When the point defect As_Si (site 2 of 2) in Ca2AgSi3 (Fmmm) (site fraction 1/12) is calculated with r²SCAN+SOC, the N(E) within ~0.4 eV of E_F is 0.232 states/eV per atom.
We ran HSE06 hybrid DFT on the point defect P_O (5-fold site) in Ba2LaNbO6 (C2/m) (site fraction 1/24) and found that its energy of substitution is 6.54 eV.
We ran HLE17 on the point defect Be_Fe in Heusler MnFe2Si (25% Be substitution) and found that its N(E) within ~0.4 eV of E_F is 0.666 states/eV per atom, its spin polarization near the Fermi level is -33.07 %, its net spin magnetic moment per cell is 11.25 μ_B and its highest spin moment of any atom is 3.083 μ_B.
When O substituting for N in Mo3Zn2N (P4132) (1 in 4) is calculated with DFT-LDA, the theoretical ε(lowest unoccupied) − ε(highest occupied) is 0.000 eV.
We ran DFT (PBEsol) on the (100) surface plane of PdIn (C2/m) (thickness t = 17.7 Å) and found that its surface energy is 1.54 J/m^2.
When CaB2C2 (I4/mcm) is calculated with AM05, the CBM effective mass is 0.52 m_e.
When V3Cr2Ru (P4/mmm) is calculated with DFT-LDA, the N(E) within ~0.2 eV of E_F is 0.713 states/eV per atom.
When the point defect v_Ca^{0} (site 1 of 2) in KCa2O6I (R3) (40-atom simulation cell, with respect to the elemental phases) is calculated with PET-OMat-S (machine-learned potential), the ΔE_f is 8.81 eV.
When the (100) surface plane of SrMg2InSn (I4mm) (thickness t = 7.0 Å) is calculated with r²SCAN+SOC (remark: doubtful: it includes the strain energy of another functional's geometry), the surface energy is 0.86 J/m^2.
When Si substituting for Al (10-fold site) in ScV4Al8 (I4/mmm) (1 in 16) is calculated with HSE06 hybrid DFT, the energy of substitution is -0.39 eV.
When MoBiF6 (R-3) is calculated with DFT (PBEsol) (remark: without LO-TO splitting), the highest Γ-point phonon frequency is 547 cm^-1.
We ran HSE06+D3(BJ) on the point defect Te_S (site 2 of 2) in TaS2 (tantalum disulfide) (R-3m) (site fraction 1/16) and found that its energy of substitution is 1.48 eV.